Calculated properties

β-Si3N4(0001) (NH2: 6.0 nm⁻², NH: 6.0 nm⁻²), band of the antisymmetric C-H stretch of CH3 bonded to C (4 modes per cell) at the reacting site after the step N-H* + Hf(MeCp)2Me(OMe) → N-Hf(MeCp)2(OMe)* + CH4, 1.5 nm² surface cell
functional: r²SCAN+rVV10
remark: the product may have lower forms
average length of the stretching bonds: 1.093 Å
longitudinal interatomic force constant (Cartesian IFC) of the bond: 29.7 eV/Å²

NbCl2* + H* -> NbCl* + HCl* step on the Si-terminated NbSi2(10-12) slab
functional: harmonic transition-state theory on r²SCAN+rVV10//rev-vdW-DF2
remark: the same calculation in rev-vdW-DF2 missed its lab check on barriers
log10 k_b (s⁻¹ per site, unit coverages) at 300 °C: 11.4

4H-SiC, complex formed by carbon-site fluorine and a missing silicon atom, 4H polytype, charge 0, spin 1/2, on the hexagonal site of C and the quasi-cubic site of Si, about C1 symmetry, nucleus: F with 2 Si at 1.89 to 1.94 Å, part of the defect, 3.48 Å from the atom with the most spin
functional: r²SCAN on HSE06 geometries
atomic spin population (Voronoi partitioning): 0.001 electrons

formation of N(CH3)2* and SiBr3* from SiBr3N(CH3)2* on (021)-oriented C49-TiSi2 with silicon termination (axis convention a < c < b)
functional: rev-vdW-DF2
remark: not checked against measurements
energy of reaction with all species adsorbed separately: -0.88 eV

CH2C(O)CC(C)O* → CHC(O)CC(C)O* + H* on Mo(321)
functional: harmonic transition-state theory on optB88-vdW//rev-vdW-DF2
remark: the same calculation in rev-vdW-DF2 missed its lab check on barriers
log10 k_fwd (s⁻¹) at 200 °C: 9.6
log10 k_fwd (s⁻¹) at 300 °C: 10.2
log10 k_fwd (s⁻¹) at 400 °C: 10.7
log10 k_b (s⁻¹ per site, unit coverages) at 300 °C: 4.0

Ru (P63/mmc), solute Au on the (0001) surface, unreconstructed, with the A step (close-packed, with a square microfacet), on the vicinal (01-19) surface with terraces 10.5 Å wide on average, between A and B steps in turn, one Au per 8.1 Å of step, with Au in place of a step-edge Ru atom
functional: PBEsol
remark: converged only to about 0.04 eV
work-function shift Δφ with respect to the clean surface: 0.07 eV

atomic O coadsorbed with 3.0 preadsorbed CH2CHCH2 per nm² on Rh(111), supercell area of 1.01 nm²
functional: RPBE//rev-vdW-DF2
remark: the same calculation in rev-vdW-DF2 missed its lab check on clean surfaces
ΔE_f [H2O(g)/H2(g) reference]: 0.77 eV
change in adsorption energy relative to the clean surface (positive = weaker binding): 0.16 eV

one Al atom on a free-standing octahedral (1T) SnS2 monolayer missing one S atom from the upper face and a nearest S atom from the lower face, adsorbed state, 46-atom supercell of the sheet
functional: HSE06+rVV10 on r²SCAN+rVV10 geometries
remark: the spin state depends on the k-mesh
HOMO energy referenced to vacuum at the atom-bearing face: -5.34 eV
E_LUMO − E_vac (atom side): -5.04 eV

an O vacancy near the interface of amorphous SiO2 on amorphous InGaZnO4, 2.2 Å into the amorphous InGaZnO4 from interface 1, total charge +1, reaction: H in the O vacancy → the vacancy + H on a nearby anion
functional: HISS
remark: one path at one site in one model; an end point may not be fully relaxed; may include a change elsewhere in the stack; not checked against measurements
energy barrier from the initial state to the transition state: 1.72 eV

gas-phase reaction BMe2(NMe2) → BMe(NMe2) + Me
functional: a collision-limit estimate on ωB97M(2)//PBE0-D3(BJ)
remark: not checked against measurements
log10 of the upper-bound first-order rate constant (s⁻¹) in the high-pressure limit at 200 °C: -28.7
log10 of the upper-bound first-order rate constant (s⁻¹) in the high-pressure limit at 300 °C: -20.4
log10 of the upper-bound first-order rate constant (s⁻¹) in the high-pressure limit at 400 °C: -14.6

cubic GaAs (F-43m), sheared along [11-2] on the (111) plane with hydrostatic pressure held at 8 GPa, remaining stresses relaxed, stress and strain referenced to the hydrostatically compressed crystal
functional: r2SCAN
ΔH_strain at 1.4% shear strain: 0.5 meV atom⁻¹
ΔH_strain at 3.5% shear strain: 3.1 meV atom⁻¹
ΔH_strain at 7% shear strain: 11.8 meV atom⁻¹
ΔH_strain at 10.5% shear strain: 25.5 meV atom⁻¹
ΔH_strain at 14% shear strain: 43.3 meV atom⁻¹
ΔH_strain at 17.5% shear strain: 64.4 meV atom⁻¹

the gas-phase dissociative electron attachment e⁻ + GeH2(iBu) → GeH(iBu)⁻ + H
functional: PBE0-D3(BJ)//ωB97X-D3(BJ)
remark: not checked against measurements
reaction threshold energy from thermochemistry at 0 K: 1.47 eV

a-InGaO (In:Ga = 1:1), O atom (bonded to 3 In and 1 Ga at 1.85 to 2.28 Å), undefected host, quenched structure no. 4
functional: r²SCAN with semicore states
remark: such values missed their lab check; a learned potential made the glass
oxygen-17 quadrupolar coupling C_Q: -2.03 MHz

an extra F atom in amorphous WSi2, in one cell, at the most stable site, with nearby atoms Si 1.68, Si 2.22, W 2.81 Å away, without zero-point energy
functional: RPBE on rescaled r²SCAN geometries
remark: not checked against measurements; a cell of the glass isn't fully settled; a learned potential made the glass
energy of solution per solute atom at the most favorable site with respect to gas-phase F2: -1.74 eV

wurtzite GaN (P63mc), interstitial fluorine, charge 0, spin 1/2, about Cs symmetry, nucleus: F with 1 Ga at 1.87 Å and 1 N at 2.14 Å, part of the defect, 2.14 Å from the atom with the most spin
functional: PBEsol on HSE06 geometries
remark: this charge is never the stable one; in a test radical the isotropic part was over 25% off the all-electron value
Fermi contact hyperfine constant for ¹⁹F: 260 MHz
axial component b of the fluorine-19 hyperfine interaction (A∥ = a_iso + 2b): 169 MHz

surface-hydroxylated (0001) α-Al2O3 (areal density of bridging OH = 15.3 nm⁻²), Hf atom (in C13H17HfO; bonded to O and 6 C, and to 3 O of the surface) of the adsorbed product of the step O-H* + Hf(MeCp)2Me(OMe) → O-Hf(MeCp)2(OMe)* + CH4, 0.73 nm⁻² coverage
functional: r²SCAN ΔSCF on r²SCAN+rVV10 geometries
remark: not checked against measurements; the product may have lower forms; less sure for a transition metal in a compound
core-level Hf 4f7/2 binding-energy shift (relative to Hf bonded to O and 11 C in gaseous Hf(MeCp)2Me(OMe)): -0.77 eV
initial-state part of the Hf 4f7/2 shift (relative to Hf bonded to O and 11 C in gaseous Hf(MeCp)2Me(OMe)): 0.01 eV
final-state (screening) part of the Hf 4f7/2 shift (relative to Hf bonded to O and 11 C in gaseous Hf(MeCp)2Me(OMe)): -0.78 eV

surface dissociation step N2(ad) → 2 N(ad) on iridium(211)
functional: rev-vdW-DF2
remark: not checked against measurements
energy of reaction with all species adsorbed separately: -0.30 eV

gas-phase reaction Al(acac)(CH3)2 → Al(CH3C(O)CHC(CH2)O)(CH3) + CH4, acac: acetylacetonate
functional: ωB97M-V//PBE0-D3(BJ)
remark: this method missed its lab check on main-group barriers
ΔH‡(298 K), single step: 223.3 kJ mol⁻¹

short-circuited Ru(0001)/wurtzite Al0.67Sc0.33N(0001)/Ru(0001) capacitor, 6 cation monolayers, zigzag-chain minority-cation order, hcp Ru epitaxially strained to the film, abrupt interfaces, single-domain state
functional: TASK on r²SCAN+rVV10 geometries
remark: the same calculation in HSE06 missed its lab check; the film is so thin that its interfaces distort its middle
electron SBH at the interface on the tail side of the polarization vector: 1.67 eV
Φ_n (P pointing toward the interface): 2.18 eV
Φ_p (P pointing away from the interface): 2.21 eV
hole barrier Φ_h at the interface with positive bound polarization charge: 1.70 eV

NH3 adsorbed on Si-terminated MnP-type RhSi(011) (axes b < a < c)
functional: r²SCAN+rVV10//rev-vdW-DF2
remark: the same calculation in rev-vdW-DF2 missed its lab check on binding energies
harmonic Gibbs free energy of adsorption at 10 Pa and 200 °C: -0.16 eV
harmonic Gibbs free energy of adsorption at 10 Pa and 300 °C: 0.06 eV
harmonic Gibbs free energy of adsorption at 10 Pa and 400 °C: 0.28 eV

tetragonal CuZrGeAs (P4/nmm), r2SCAN-relaxed structure
functional: r²SCAN + spin-orbit coupling
⟨v_F⟩: 7.14 ×10⁵ m/s

transition state for diffusion of N into the Al-terminated θ-CuAl2(001) surface, N coverage 9.6 nm⁻² (7 per cell), least strongly bound atom between its lowest-energy surface and subsurface (depth ≤ 2.15 Å) sites, others stay on the surface
functional: rev-vdW-DF2
remark: the layer reconstructs the surface, and other reconstructions may be lower; a whole plane shifted sideways, so it may depend on the slab's size
vibrational wavenumber of N in the frozen host (lower of two modes normal to the path): 307 cm⁻¹
N vib. freq. (fixed host, higher of 2 modes ⊥ to path): 664 cm⁻¹

cubic Au (Fm-3m), three-layer twin on (111), for the pair of bounding faces
functional: r2SCAN
remark: not checked against measurements
planar fault energy: 30.9 mJ/m²
unrelaxed fault energy: 34.5 mJ/m²

monoclinic HfO2 (P21/c), interstitial O, net spin 1 μB at charge +1 and 0 μB at charge 0
functional: DD-r²SCAN
remark: one vibration describes it poorly; such values missed their lab check
effective vibrational energy ħΩ of the charge +1 state along the +1/0 configuration coordinate: 24 meV
Huang–Rhys factor S for relaxation in charge state 0 from the geometry of charge state +1: 56
effective vibrational energy ħΩ of the charge 0 state along the +1/0 configuration coordinate: 30 meV
emission bandwidth at 0 K for electron capture by a center of charge +1: 0.42 eV

Gd-doped polar orthorhombic HfO2 (Pca2₁) with Gd on 6.25% of cation sites and charge-compensating vacancies on 1.56% of O sites, (001) layer biaxially strained by -2%, one Hf30Gd2O63 quasirandom cell, no configurational averaging
functional: LDA
remark: not checked against measurements; 4f levels left out
computed VBM–CBM gap (counting any defect levels): 3.32 eV

monoclinic ZnGaInO4 (P2/m), complex formed by zinc-site lithium and oxygen-site nitrogen, Ga and Zn ordered in rows, charge -1, spin 1/2, on the O site with 2 Ga and 2 Zn at a mean 2.03 Å, about Cs symmetry, nucleus: Zn with 1 N at 1.96 Å and 3 O at 1.98 to 2.05 Å, 1.96 Å from the atom with the most spin
functional: HSE06
remark: the isotropic part lacks core polarization
smallest-magnitude principal value of the ⁶⁷Zn hyperfine tensor: -25.4 MHz
⁶⁷Zn HFC tensor eigenvalue of intermediate magnitude: -26.5 MHz
principal component of A(⁶⁷Zn) with the largest absolute value: -29.8 MHz

MoO2Br2* + SiCl3* → MoO2Br* + SiBrCl3* on tetragonal MoSi2(112) (Si termination)
functional: harmonic transition-state theory on r²SCAN+rVV10//rev-vdW-DF2
remark: the same calculation in rev-vdW-DF2 missed its lab check on barriers; further bonds break past the saddle
log10 k_fwd (s⁻¹ per site, unit coverages) at 200 °C: 2.5
log10 k_fwd (s⁻¹ per site, unit coverages) at 300 °C: 4.3
log10 k_fwd (s⁻¹ per site, unit coverages) at 400 °C: 5.5

gas-phase reaction SiCl3(NHiPr) → SiCl3 + NHiPr
functional: a collision-limit estimate on CCSD(T)//PBE0-D3(BJ)
remark: not checked against measurements
log10 of the upper-bound first-order rate constant (s⁻¹) in the high-pressure limit at 200 °C: -29.0
log10 of the upper-bound first-order rate constant (s⁻¹) in the high-pressure limit at 300 °C: -20.4
log10 of the upper-bound first-order rate constant (s⁻¹) in the high-pressure limit at 400 °C: -14.4

a-GaZnO (Ga:Zn = 1:5), Ga atom (bonded to 4 O; to 5 O without the defect; 2.37 Å from the defect) at an O vacancy holding one H (charge +1; as H on metal; the missing O was bonded to 1 Ga and 3 Zn; nearest metals Zn at 1.5 Å, Zn at 2.1 Å, Zn at 2.1 Å, Ga at 2.4 Å and Zn at 3.4 Å)
functional: HSE06 on r²SCAN geometries
remark: such values missed their lab check; a learned potential made the glass
⁷¹Ga quadrupolar coupling constant C_Q: -10.4 MHz

the gas-phase ion-pair formation e⁻ + ZnCl2(AsH3) → ZnCl2⁻ + AsH3⁺ + e⁻
functional: B2GP-PLYP-D3(BJ)//ωB97X-D3(BJ)
remark: not checked against measurements
reaction threshold energy from thermochemistry at 0 K: 8.92 eV

Si-O bond-breaking step in wet etching of Hf silicate by aqueous OH⁻ (cluster model Si(OH)3-OHf(OH)3), with 3 extra explicit water molecules and 1 M etchant, via an associative route
functional: ωB97M-V/SMD//B3LYP-D4
remark: this method missed its lab check; the change with temperature is unreliable; the metal has fewer neighbors than in many solids, so may react far more easily than its film; the metal may hold too few waters; forms with a further bridge, which can be much lower, were left out
largest free energy barrier at 80 °C measured from the reactants or any preceding minimum: 78.9 kJ mol⁻¹
log10 of the Eyring rate constant per bond (s⁻¹) at 80 °C and 1 M etchant: 1.2

the aqueous cleavage of the Si-N bond of Si(NH2)F2-N(SiH3)2 (a cluster model of silicon nitride) by F⁻, 3 further explicit waters, etchant at 1 mol/L, associative path
functional: LC-ωPBE-D3(BJ)/SMD//B3LYP-D4
remark: this method missed its lab check; probably overstates the barrier, as another protonated group would leave first; ωB97M-V's Si-N barriers are far below those from measured etch rates
largest free energy barrier at 25 °C measured from the reactants or any preceding minimum: 68.1 kJ mol⁻¹
log10 of the Eyring rate constant per bond (s⁻¹) at 25 °C and 1 M etchant: 0.9